Simulation summary

interstitial H in amorphous In-Si oxide (In:Si = 14:1) by DD-PBE0 (remark: a learned potential made the glass; not checked against measurements; leaves out levels buried in the valence band; some of its traps are shallow in r2SCAN, and may ionise in a larger cell) => site standard deviation of the occupied KS defect level for hydroxyl plus two trapped electrons at charge -1 0.39 eV
one H sitting in an O vacancy of amorphous Sn-Zn oxide having Sn:Zn = 2:1 by DD-PBE0 (remark: a learned potential made the glass; not checked against measurements; leaves out levels buried in the valence band; some of its traps are shallow in r2SCAN, and may ionise in a larger cell) => scatter (standard deviation) over sites of the occupied Kohn-Sham defect level, q = -1 0.56 eV
H_O defect, a single H in place of O, in a-SnO2 by DD-PBE0 (remark: a learned potential made the glass; not checked against measurements; leaves out levels buried in the valence band; some of its traps are shallow in r2SCAN, and may ionise in a larger cell) => scatter (standard deviation) over sites of the occupied Kohn-Sham defect level, q = -1 0.49 eV
an O vacancy in amorphous In-W-Zn oxide (In:W:Zn = 3:1:2) by HISS (remark: a learned potential made the glass; leaves out levels buried in the valence band; some of its traps are shallow in r2SCAN, and may ionise in a larger cell) => scatter (standard deviation) over sites of the occupied Kohn-Sham defect level, q = 0 0.60 eV
one H sitting in an O vacancy of amorphous In-Sb oxide having In:Sb = 5:1 by HSE06 (relaxed in HSE06) (remark: a learned potential made the glass; not checked against measurements; leaves out levels buried in the valence band; some of its traps are shallow in r2SCAN, and may ionise in a larger cell) => scatter (standard deviation) over sites of the occupied Kohn-Sham defect level, q = -1 0.22 eV